Computed values

We ran DFT-PBEsol on a N-on-S substitution (2-fold site) in ordered In<sub>0.5</sub>Al<sub>0.5</sub>S [C2/m] (1 of 16 replaced) and found that its energy of substitution is 1.67 eV.
We ran DFT-r2SCAN on Cu substituting for Pd (site 1 of 2) in PdF3 [P321] (1 in 9) and found that its electronic density of states near the Fermi level (within about 0.4 eV) is 0.217 states/eV per atom and its spin polarization ratio near the Fermi energy is -81.56 %.